Computed values

1. trigonal Mo<sub>3</sub>VS<sub>6</sub>Se<sub>2</sub> (space group #156), Vac<sub>S</sub><sup>0</sup> (site 3 of 6), 36-atom simulation cell, with respect to the elemental phases: vdW-DF2 (remark: doubtful: it includes the strain energy of another functional's geometry) ΔE<sub>f</sub> 2.40 eV
2. WMoS2Se2 (space group P-6m2), neutral O interstitial, 36-atom cell, from the pure elements: r2SCAN+D3(BJ) (remark: doubtful: the cells may differ in a second way, such as a distortion that only some of them made, so their differences needn't come from the stated change) ΔE<sub>f</sub> -0.05 eV
3. triclinic SrMg<sub>11</sub>Pt (space group #2), Sr<sub>Mg</sub><sup>0</sup> (next to 8 Mg and 2 Pt), 26-atom simulation cell, with respect to the elemental phases: DFT-HSE06 (remark: doubtful: it includes the strain energy of another functional's geometry) ΔE<sub>f</sub> 1.49 eV
4. ScMn2Al5 (space group I4/mmm), neutral Al-on-Sc antisite, 32-atom cell, from the pure elements: DFT-PBEsol ΔE<sub>f</sub> 2.52 eV
5. trigonal Ti<sub>3</sub>FeAl<sub>3</sub>Si<sub>2</sub> (space group #157), Fe<sub>Ti</sub><sup>0</sup>, 27-atom simulation cell, with respect to the elemental phases: MACE-MPA-0 (machine-learned potential) ΔE<sub>f</sub> 1.88 eV
6. trigonal Sc<sub>3</sub>PtZn<sub>3</sub>Si<sub>2</sub> (space group #157), Xe<sub>i</sub><sup>0</sup>, 27-atom simulation cell, with respect to the elemental phases: optB88-vdW (remark: doubtful: it includes the strain energy of another functional's geometry) ΔE<sub>f</sub> 10.11 eV
7. tetragonal La<sub>2</sub>GaAl<sub>7</sub> (space group #115), V<sub>La</sub><sup>0</sup>, 30-atom simulation cell, with respect to the elemental phases: DFT-r2SCAN ΔE<sub>f</sub> 3.19 eV
8. tetragonal RuAuZn<sub>2</sub> (space group #123), Au<sub>Zn</sub><sup>0</sup>, 32-atom simulation cell, with respect to the elemental phases: DFT-PBEsol ΔE<sub>f</sub> 1.29 eV
9. orthorhombic Ga<sub>5</sub>AlAs<sub>2</sub>Sb<sub>4</sub> (space group #25), As<sub>Ga</sub><sup>0</sup> (site 1 of 5), 24-atom simulation cell, with respect to the elemental phases: WC (remark: doubtful: it includes the strain energy of another functional's geometry) ΔE<sub>f</sub> 1.54 eV
10. Y2AgGa9 (space group P4/mmm), neutral Ga vacancy (site 2 of 4), 24-atom cell, from the pure elements: DFT-HSE06 (remark: doubtful: it includes the strain energy of another functional's geometry) ΔE<sub>f</sub> 1.18 eV
11. orthorhombic ZrSnTe<sub>4</sub> (space group #74), V<sub>Te</sub><sup>0</sup> (next to 2 Sn and 1 Zr), 24-atom simulation cell, with respect to the elemental phases: DFT-HSE06 (remark: doubtful: it includes the strain energy of another functional's geometry) ΔE<sub>f</sub> 0.33 eV
12. monoclinic In<sub>3</sub>Ga<sub>4</sub>AlP<sub>8</sub> (space group #6), V<sub>P</sub><sup>0</sup> (site 2 of 8), 32-atom simulation cell, with respect to the elemental phases: DFT (LDA) (remark: doubtful: it includes the strain energy of another functional's geometry) ΔE<sub>f</sub> 3.68 eV
13. tetragonal Pd<sub>2</sub>CuIn (space group #123), B<sub>i</sub><sup>0</sup>, 32-atom simulation cell, with respect to the elemental phases: AM05 (remark: doubtful: it includes the strain energy of another functional's geometry) ΔE<sub>f</sub> 0.18 eV
14. CsMg2Zn2As3 (space group P-4m2), neutral Cs vacancy, 32-atom cell, from the pure elements: DFT-PBEsol ΔE<sub>f</sub> 2.73 eV
15. tetragonal RuRh<sub>5</sub>Pd<sub>2</sub> (space group #139), Rh<sub>Pd</sub><sup>0</sup>, 32-atom simulation cell, with respect to the elemental phases: rev-vdW-DF2 (remark: doubtful: it includes the strain energy of another functional's geometry) ΔE<sub>f</sub> -0.07 eV
16. cubic Pt<sub>7</sub>Al (space group #225), V<sub>Pt</sub><sup>0</sup> (next to 12 Pt), 32-site supercell, μ_Al at the Al-rich limit: DFT-r2SCAN ΔE<sub>f</sub> 0.72 eV
17. rhombohedral Al<sub>5</sub>PAsSb<sub>3</sub> (space group #160), V<sub>Al</sub><sup>0</sup> (next to 4 Sb), 40-atom simulation cell, with respect to the elemental phases: SCAN (remark: doubtful: it includes the strain energy of another functional's geometry) ΔE<sub>f</sub> 2.50 eV
18. monoclinic GaAlPSb (space group #10), V<sub>Ga</sub><sup>0</sup>, 32-atom simulation cell, with respect to the elemental phases: r2SCAN+D3(BJ) ΔE<sub>f</sub> 1.08 eV
19. rhombohedral Mg<sub>3</sub>Zn<sub>4</sub>O<sub>7</sub> (space group #146), V<sub>Mg</sub><sup>0</sup>, 28-atom simulation cell, with respect to the elemental phases: DFT (LDA) (remark: doubtful: it includes the strain energy of another functional's geometry) ΔE<sub>f</sub> 8.69 eV
20. rhombohedral Ca<sub>3</sub>Ni<sub>8</sub>In (space group #160), V<sub>Ni</sub><sup>0</sup> (site 1 of 4), 36-atom simulation cell, with respect to the elemental phases: MACE-MPA-0 (machine-learned potential) ΔE<sub>f</sub> 1.15 eV
21. orthorhombic TaNb<sub>2</sub>WSe<sub>8</sub> (space group #25), Se<sub>Ta</sub><sup>0</sup>, 48-atom simulation cell, with respect to the elemental phases: rVV10 ΔE<sub>f</sub> 3.11 eV
22. trigonal Ru<sub>3</sub>P<sub>2</sub> (space group #164), Ru<sub>P</sub><sup>0</sup>, 30-site supercell, μ_P at the P-rich limit: DFT-HSE06 (remark: doubtful: it includes the strain energy of another functional's geometry) ΔE<sub>f</sub> 5.52 eV
23. tetragonal Sc<sub>2</sub>InAlN<sub>4</sub> (space group #123), V<sub>Sc</sub><sup>0</sup>, 32-atom simulation cell, with respect to the elemental phases: SevenNet-l3i5 (machine-learned potential) ΔE<sub>f</sub> 7.43 eV
24. SrPb2Ti3O9 (space group Pm), neutral Pb vacancy (site 1 of 2), 30-atom cell, from the pure elements: DFT-r2SCAN ΔE<sub>f</sub> 4.46 eV
25. tetragonal Be<sub>12</sub>Mo (space group #139), Mo<sub>Be</sub><sup>0</sup> (12-fold site), 52-site supercell, μ_Mo at the Mo-rich limit: r2SCAN+SOC (remark: doubtful: it includes the strain energy of another functional's geometry) ΔE<sub>f</sub> 3.57 eV
26. Ti3Ta2NbRu6 (space group P4mm), neutral Nb-on-Ti antisite (site 1 of 3), 24-atom cell, from the pure elements: DFT-r2SCAN ΔE<sub>f</sub> 1.42 eV
27. SmNi2Si2 (space group I4/mmm), neutral Si-on-Ni antisite, 25-atom cell, from the pure elements: PET-OMat-S (machine-learned potential) ΔE<sub>f</sub> 0.90 eV
28. trigonal Ni<sub>2</sub>AgCuAl<sub>6</sub> (space group #156), V<sub>Ni</sub><sup>0</sup> (site 1 of 2), 40-atom simulation cell, with respect to the elemental phases: DFT-PBEsol ΔE<sub>f</sub> 1.99 eV
29. triclinic FeGe<sub>3</sub> (space group #2), V<sub>Ge</sub><sup>0</sup> (site 3 of 3), 32-site supercell, μ_Fe at the Fe-rich limit: WC (remark: doubtful: it includes the strain energy of another functional's geometry) ΔE<sub>f</sub> 1.61 eV
30. tetragonal MgPt<sub>4</sub>PdSb (space group #123), Sb<sub>Pd</sub><sup>0</sup>, 28-atom simulation cell, with respect to the elemental phases: DFT-r2SCAN (remark: doubtful) ΔE<sub>f</sub> 0.48 eV
31. hexagonal Sr<sub>3</sub>Ca<sub>2</sub>Sb<sub>3</sub> (space group #193), O<sub>i</sub><sup>0</sup>, 32-atom simulation cell, with respect to the elemental phases: DFT-HSE06 (remark: doubtful: it includes the strain energy of another functional's geometry) ΔE<sub>f</sub> -4.94 eV
32. monoclinic Sn<sub>2</sub>Ge<sub>3</sub>S<sub>2</sub>Se<sub>3</sub> (space group #8), V<sub>Sn</sub><sup>0</sup> (next to 2 S and 4 Se), 50-atom simulation cell, with respect to the elemental phases: DFT-HSE06 (remark: doubtful: it includes the strain energy of another functional's geometry) ΔE<sub>f</sub> 0.04 eV